{"formula": "MnCu4ZnIn2", "sg": "P4/mmm, #123", "xc": "MACE-MPA-0 (machine-learned potential)", "remark": "doubtful: it relaxed to a cell whose proportions differ from the given one's by over 8%", "V/N [Å3/atom]": 15}
{"formula": "Nb10CuAg", "sg": "Cmmm, #65", "case": "2 + 2 superlattice", "xc": "r2SCAN", "V/N [Å3/atom]": 17}
{"formula": "Ti4GeC2P", "sg": "P-6m2, #187", "xc": "PBEsol", "V/N [Å3/atom]": 13}
{"formula": "PtAuAg2", "sg": "R-3m, #166", "case": "2 + 2 superlattice", "xc": "EAM (force field)", "V/N [Å3/atom]": 16}